Computed values

We ran MACE-MPA-0 (machine-learned potential) on GaAlP2 in #160 (ordered R3m structure with 12% unlike-atom pairs) and found that its ΔE_f is -0.53 eV per atom. When Ti2VCu3 in #156 (P = 4 GPa) is calculated with DFT-LDA, the length of lattice vector a is 2.548 Å, the length of lattice vector c is 13.22 Å, the density is 7.532 g/cc, the average nearest-neighbor distance ⟨d_NN⟩ is 2.531 Å, the min. Ti–1NN distance is 2.548 Å and the maximum distance from Ti to its first-shell neighbors is 2.802 Å. When Si2GeSn in #156 (P = 1 GPa) is calculated with GFN1-xTB (tight binding), the volume is 24.6 Å3/atom. When Pr2SnPd2 in #127 (using the Pr2SnGe2 cell parameters) is calculated with DFT (PBEsol), the magnetic moment per atom is 0.94 μ_B/atom. When Pt2BeGe in #225 is calculated with DFT (PBEsol), the ΔE_f is -0.33 eV per atom. We ran SCAN on CdTe in P6422 (+2% uniaxial strain along [0001]) and found that its calculated minimum direct band gap is 0.652 eV. In the lab, unstrained CdTe (F-43m) shows a band gap of 1.56 eV (bulk). We ran DFT (PBEsol) on niobium monoxide in #221 (+2% equibiaxial strain in (001), other strain components zero) and found that its density of states within about 0.2 eV of the Fermi energy is 0.394 states/eV per atom, its E_strain is 19.40 meV/atom and its mean in-plane normal stress in the tension-positive convention is 11.98 GPa. When a two-dimensional crystal of ScSbSeTe2 is calculated with rSCAN, the EA is 4.29 eV. When NiAuSn6Bi2 in C2 (-2.25% biaxial strain in the (010) plane) is calculated with DFT (PBE), the density of states within about 0.2 eV of the Fermi energy is 0.444 states/eV per atom. When Al3P2As in #119 is calculated with rev-vdW-DF2, the volume is 21.6 Å3/atom. We ran r2SCAN meta-GGA on β-pyrochlore CsOs2O6 (+3% equibiaxial strain in (001), other strain components zero) and found that its average nearest-neighbor distance ⟨d_NN⟩ is 2.080 Å, its min. Os–1NN distance is 1.935 Å and its maximum distance from Os to its first-shell neighbors is 1.959 Å. We ran DFT (PBE) on BaAl2HfO6 in P21/m (remark: doubtful: it includes the strain energy of another functional's geometry) and found that its ΔE_f is -2.80 eV per atom.